{"compound": "PbCdSSe", "space_group": "P63mc", "system": "uniaxial [0001] strain of -0.75%", "method": "PBE", "ΔE vs. the undeformed cell [meV per atom]": 0.360, "longitudinal stress in uniaxial tension (+) or compression (−) [GPa]": -0.424}
{"compound": "zincblende ZnTe", "system": "(110) in-plane biaxial strain of +1.5%", "method": "PET-OMat-S (machine-learned potential)", "ΔE vs. the undeformed cell [meV per atom]": 3.254, "average in-plane stress (σxx + σyy)/2 (tensile > 0) [GPa]": 1.158}